| Formula | Symmetry | System | Functional | Remark | Result |
|---|---|---|---|---|---|
| elementary step SiH4* → SiH3* + H* on the Si-terminated (111) surface of CoSi2 at a preadsorbed Si coverage of 16.1 nm⁻² | - | 1.12 nm² cell | rev-vdW-DF2 | this method missed its lab check on clean surfaces' barriers | activation barrier from the adsorbed reactant 0.62 eV; reverse activation barrier from the separately adsorbed products 1.52 eV; energy of the transition state relative to the gas-phase reactant 0.43 eV |
| Cl on O's site in amorphous In-Zn oxide (In:Zn = 1:3) | - | mean over sites | HISS | a learned potential made the glass; not checked against measurements; some sites trap no further electrons; some of its traps are shallow in r2SCAN, and may ionise in a larger cell | transition level below conduction band (+1/-1) -1.09 eV |
| CH3C(O)2CHC(CH3)O adsorbed on Rh(111) | - | - | rev-vdW-DF2 | - | shortest bond from adsorbate C to surface Rh 2.13 Å; shortest bond from adsorbate O to surface Rh 1.95 Å; longest C-C bond length within the adsorbate 1.54 Å; longest C-O bond length within the adsorbate 1.42 Å |
| a-InGaZnO4 | - | In atom (bonded to 6 O; 3.02 Å from the defect) at interstitial H (charge -1; as a hydroxyl; nearest metals Ga at 2.3 Å, Ga at 2.5 Å, Zn at 2.8 Å, In at 2.9 Å and In at 3.0 Å) | LAK on r²SCAN geometries | such values missed their lab check, which had only other elements; a learned potential made the glass; it may ionize in a larger cell; metals trap two of the electrons, and in HSE06 such forms are almost never as stable as charge +1; includes a lasting rearrangement of the glass | quadrupole coupling C_Q of ¹¹⁵In -169 MHz |
| Mo(110)/a-Al2O3/Mo(110) stack with 6.2 extra O atoms per nm² | - | Mo atom (bonded to 1 O at 2.01 Å and 10 Mo at 2.62 to 3.25 Å; in the electrode's outer plane) in a stack | PBEsol ΔSCF on r²SCAN geometries | atoms' shifts narrowly missed their lab check; one small model of the interface; the stack has a lower, rebuilt form | core-level Mo 3d5/2 binding energy (from the Fermi level, calibrated to one measured line) 228.21 eV; core-level Mo 3d binding-energy shift (relative to the mean line inside the electrode) 0.09 eV; initial-state part of the Mo 3d shift (relative to the mean line inside the electrode) 0.14 eV; final-state (screening) part of the Mo 3d shift (relative to the mean line inside the electrode) -0.05 eV |
| amorphous In-Ga-Zn-O (In:Ga:Zn = 10:1:1) | - | O atom (bonded to 4 In at 2.11 to 2.32 Å), defect-free, quenched sample 2 | r²SCAN | such values missed their lab check; a learned potential made the glass; the sign means little, as η is near 1 | quadrupole coupling C_Q of ¹⁷O 2.36 MHz; field-gradient asymmetry η 0.94 |
| amorphous In-Ga-Zn-O (In:Ga:Zn = 4:2:3) | - | 22 non-hydroxyl O atoms (those within 4 Å of the defect) at an O vacancy holding two H (charge +2; as one H on metal and a hydroxyl; the missing O was bonded to 2 In and 2 Ga; nearest metals Ga at 1.8 Å, Ga at 2.2 Å, In at 2.4 Å, In at 2.5 Å and Zn at 3.5 Å) | r²SCAN | not checked against measurements; a learned potential made the glass; without the cell's charged background, about 0.2 eV higher per unit of positive charge | mean initial-state O 1s binding-energy shift (relative to the same atoms without the defect) 0.21 eV |
| gaseous RuI(CO) | - | name: carbonyliodoruthenium | ωB97M-V//ωB97X-D3(BJ) | not checked against measurements; a ground state's spin is unsure; probably a little low, as the bonds to iodine come out too short | vertical electron affinity 2.39 eV |
| B solute at a symmetric Σ11 (332)/[1-10] tilt boundary in BCC Mo | - | interstitial, 1.07 solute atoms per nm² | r²SCAN | - | shortest B-Mo distance 2.14 Å; Bader charge of the B solute -0.91 e; expansion normal to the boundary, relative to the clean one 0.08 Å |
| clean Si(001)-2x1, one Ga in the nearest non-bonded like site of the top layer | - | reaction PH3(g) → PH2* + H* (dissociative adsorption) at the two atoms of one dimer (bare Si and bare Si), 2.36 nm² cell | transition-state theory on HSE06-D3(BJ)//r²SCAN+rVV10 | r2SCAN+rVV10 missed its lab check on barriers | log10 of the rate of crossing the barrier in s⁻¹ (from the gas at 1 Torr, per free site, 1000 °C) 4.5 |
| the reaction CH3C(CH3)NC* → CH3C(CH2)NC* + H* on Ni/Si-terminated NiSi(111) | - | - | harmonic transition-state theory on r²SCAN+rVV10//rev-vdW-DF2 | the same calculation in rev-vdW-DF2 missed its lab check on barriers | log10 of the forward rate constant in s⁻¹ (200 °C) -2.6; log10 of the forward rate constant in s⁻¹ (300 °C) 0.0; log10 of the forward rate constant in s⁻¹ (400 °C) 1.9 |
| Pt adatom defect in free-standing monolayer MoS2 (2H phase) | - | - | dielectric-dependent range-separated hybrid r²SCAN | a charge is only barely stable; such values missed their lab check | transition level above valence band (0/-1) 2.72 eV; transition level below conduction band (0/-1) 0.03 eV; transition level relative to the vacuum level (0/-1) -3.94 eV |
| the reaction CH2NH* → CH2* + NH* on Al-terminated Al3Ti(110) | - | - | RPBE//rev-vdW-DF2 | not checked against measurements | reaction energy (each species adsorbed separately) -0.97 eV |
| bare Ru(0001) | - | intact adsorbed MoCl5, coverage 0.99 per nm² | r²SCAN on r²SCAN+rVV10 geometries | - | work function with the adsorbate 5.66 eV |
| TaN | P-6m2 | free-standing 0.76 nm thick (10-10) film, 6 atomic layers, unlike faces with the top one Ta-terminated, 300 K, current along [0001] | PBEsol on rescaled r²SCAN geometries | not checked against measurements | ballistic conductance per width (Fermi level shifted by -0.2 eV) 3.68 G₀/nm; ballistic conductance per width (Fermi level shifted by -0.1 eV) 3.81 G₀/nm; ballistic conductance per width (Fermi level shifted by +0.1 eV) 4.92 G₀/nm; ballistic conductance per width (Fermi level shifted by +0.2 eV) 5.16 G₀/nm |
| gaseous ZrH3⁻ | - | triplet, anion of: zirconium trihydride | PBE0-D3(BJ)//ωB97X-D3(BJ) | the singlet is spin-contaminated, so the true gap may differ much; a ground state's spin is unsure | electronic energy of the singlet relative to the triplet 0.11 eV |
| cleavage of the Si-O bond in the hydrogen silsesquioxane model cluster SiH(OH)2-OSiH3 by aqueous H3PO4 | - | 3 further explicit waters, etchant at 1 mol/L, associative path | PBE0-D3(BJ)/SMD//B3LYP-D4 | this method missed its lab check | Gibbs energy barrier at 25 °C (largest rise from the reactants or any minimum reached first) 67.2 kJ/mol; log10 of the Eyring rate per bond in s⁻¹ (25 °C, 1 mol/L of etchant) 1.0 |
| the gas-phase dissociative electron attachment e⁻ + MoO2EtCl → Mo(O)EtCl + O⁻ | - | - | ωB97M-V//ωB97X-D3(BJ) | not checked against measurements; unsure, as CCSD(T) disagrees; a ground state's spin is unsure | thermochemical threshold energy at 0 K 4.70 eV |
| an isolated pair of neutral P and K atoms | - | lowest electronic state found, spin-unrestricted | scalar-relativistic LDA | unlike r2SCAN's | net number of unpaired spins (0.15 Å apart) 0.00; net number of unpaired spins (0.7 Å apart) 0.00 |
| gaseous PHBr2 | - | name: dibromophosphine | ωB97X-D3(BJ) | - | P-H distance 1.413 Å; P-Br distance (center to ligand) 2.211 Å; Br-P-Br angle 102 degrees; Br-P-H angle 95 degrees |
| amorphous Ga-Zn oxide (Ga:Zn = 2:1) | - | Ga atom (bonded to 4 O at 1.83 to 1.91 Å) (the higher in coupling of 2 such), defect-free, quenched sample 2 | r²SCAN | such values missed their lab check; a learned potential made the glass | quadrupole coupling C_Q of ⁷¹Ga -14.4 MHz; field-gradient asymmetry η 0.63 |
| α-quartz SiO2 | P3221 | N on O's site next to interstitial F, charge 0, atom: N with 1 F at 1.45 Å and 2 Si at 1.71 Å, part of the defect | HSE06 ΔSCF on r²SCAN geometries | such values missed their lab check | core-level N 1s binding-energy shift (relative to N on O's site at charge -1) 5.82 eV |
| monoclinic (P21/c) ZrO2 with Mg on 3.12% of the cation sites and compensating vacancies on 1.56% of the O sites | - | clamped to the polar phase's (001) plane at -1% biaxial strain, in its own lowest orientation, one quasi-random Zr31MgO63 cell | GGA-PBEsol | not checked against measurements | shortest edge of the pseudocubic cell 4.998 Å; middle edge of the pseudocubic cell 5.195 Å; longest edge of the pseudocubic cell 5.332 Å |
| near-interface H interstitial in the m-ZrO2(001)/a-SiO2 stack | - | 6.3 Å into the amorphous SiO2 from interface 1, bonded to 1 O at charge +1, bonded to 1 Si at charge -1 | HSE | one site in one model; its depth differs with its charge; this method missed its lab check | effective correlation energy U (charge 0) -1.27 eV |
| TiSi2 | Fddd, no. 70 | tin substituting for silicon (Sn_{Si}), with a the shortest axis and c the longest | RPBE | not checked against measurements | formation energy relative to that of Sn's most stable site (extreme Ti-rich limit, where a native defect costs no energy) 0.00 eV; formation energy relative to that of Sn's most stable site (extreme Si-rich limit, where a native defect costs no energy) 1.12 eV; formation energy relative to that of Sn's most stable site (chemical potentials midway between their two extremes) 0.00 eV |
| CuAu-I ordered In0.5Ga0.5As | - | arsenic-on-indium antisite defect (As_{In}), net spin 0 μB at charge +2 and 1 μB at charge +1 | r²SCAN | such energies were too low in their lab check | vertical photoionization energy (hole release from charge +2) 0.28 eV |
| the gas-phase dissociative ionization e⁻ + Zr(NH2)3 → Zr(NH2)2⁺ + NH2 + 2 e⁻ | - | - | PBE0-D3(BJ)//ωB97X-D3(BJ) | not checked against measurements | thermochemical threshold energy at 0 K 10.37 eV |
| WC | P-6m2, no. 187 | cobalt diffusion by exchange with a vacancy, on W's site, paired with a vacancy of W | r²SCAN | not checked against measurements | solute-vacancy binding energy (positive if they attract) 0.33 eV |
| anatase TiO2 with 2 Sc for Ti and 2 Sb for Ti in 8 formula units | - | lowest arrangement found, stress-free, space group P2221, the ideal anatase cell's axes a ≤ b | GGA-PBEsol | not checked against measurements | lattice constant a 3.846 Å; lattice constant b 3.846 Å; lattice constant c 9.995 Å; volume per formula unit 36.96 Å³; largest deviation of a cell angle from 90° 0.1 degrees |
| HfZrO4 | Pc | Al on Zr's site, polar orthorhombic phase, Hf and Zr in alternate (001) planes, charge +1, spin 1, about C1 symmetry, nucleus: O with 2 Hf at 2.02 to 2.21 Å and 1 Zr at 2.15 Å, 2.65 Å from the atom with the most spin | HSE | a lower, rearranged state exists | principal ¹⁷O hyperfine value (smallest in size) 0.14 MHz; principal ¹⁷O hyperfine value (middle in size) 0.47 MHz; principal ¹⁷O hyperfine value (largest in size) -14.9 MHz; core-polarization part of the isotropic ¹⁷O hyperfine coupling 4.29 MHz |
| anatase-phase TiO2 | - | (112) film at -0.5% biaxial strain, space group C2/c | HSE06 on r²SCAN+rVV10 geometries | not checked against measurements | theoretical band gap 3.7 eV |
| an isolated pair of neutral Al and Mn atoms | - | lowest electronic state found, relative to the separate atoms | scalar-relativistic PBE0 | not checked against measurements | interaction energy (1.6 Å apart) 4.751 eV; interaction energy (1.8 Å apart) 1.814 eV; interaction energy (2 Å apart) 0.446 eV; interaction energy (2.2 Å apart) -0.200 eV |